Computed values

yttrium platinum zinc boride Y₂Pt₆ZnB (R3̄m); DFT (r2SCAN); plasma frequency 3.47 eV; rms Fermi velocity 4.89 ×10⁵ m/s; resistivity times mean free path 21.5 ×10⁻¹⁶ Ω m²; lowest plasma frequency 3.33 eV; highest plasma frequency 3.74 eV; resistivity times mean free path along best axis 19.9 ×10⁻¹⁶ Ω m²
yttrium zirconium sulfide YZrS (P4/nmm); DFT (r2SCAN); volume 23 Å³ per atom
tantalum vanadium sulfide Ta₂VS₆ (C2/m); r²SCAN+rVV10; largest spin moment within a sphere 1.76 μB
C₁₆H₁₃BrO (P1̄); r²SCAN+rVV10; distance to the next valence band 0.00 eV
strontium platinum fluoride SrPtF₆ (R3̄); DFT (r2SCAN); electrons per atom (filled shells, Pt 5d) 7.3; band centre from the valence band top (filled shells, Pt 5d) -3.08 eV; electrons per atom (filled shells, F 2p) 5.6; band centre from the valence band top (filled shells, F 2p) -3.33 eV
La2MgPd3As4 (P-4m2); DFT (r2SCAN); interband ε2 (0.5 eV) 36; interband ε2 (0.75 eV) 18; interband ε2 (1 eV) 15; interband ε2 (1.25 eV) 14; interband ε2 (1.5 eV) 13; interband ε2 (2 eV) 15
molybdenum iron arsenide MoFeAs₂ (Pmc2₁); DFT (r2SCAN); plasma frequency 2.57 eV; rms Fermi velocity 2.79 ×10⁵ m/s; resistivity times mean free path 22.2 ×10⁻¹⁶ Ω m²; lowest plasma frequency 1.58 eV; highest plasma frequency 2.95 eV; resistivity times mean free path along best axis 17.0 ×10⁻¹⁶ Ω m²
MnRuAs6 (C2/m); DFT (r2SCAN); magnetisation 0.22 T; spin polarisation at Fermi level -49 %
lanthanum zinc oxide La₄Zn₃O₉ (Pnma); DFT (r2SCAN); nearest neighbours (Zn–O) 1.92 Å; nearest neighbours (La–O) 2.32 Å
manganese indium tin oxide MnIn₂SnO₆ (R3̄); r²SCAN+U; elastic constant (C15) 1.0 GPa
GaAl intermetallic (P1̄); DFT (r2SCAN); width of hyperbolic range 0.00 eV; mean interband ε2 from 800 to 2500 nm 81
magnesium indium niobium nitride Mg₂InNbN₄ (Pmn2₁); DFT (r2SCAN); mean Bader charge (Mg) 1.70 e; mean Bader charge (In) 1.56 e; mean Bader charge (Nb) 2.35 e; mean Bader charge (N) -1.83 e